Cs6OCl4 (space group R-3c), -2% isotropic strain within the (0001) plane; PBE; theoretical bandgap energy 2.06 eV
PdPtSi (space group P-62m); PBE; D_calc 12.43 g/cm3; average nearest-neighbor distance 2.458 Å; a-axis length 6.459 Å; cell parameter along the c axis 3.656 Å; average Pt-site bond length (4 nearest neighbors) 2.455 Å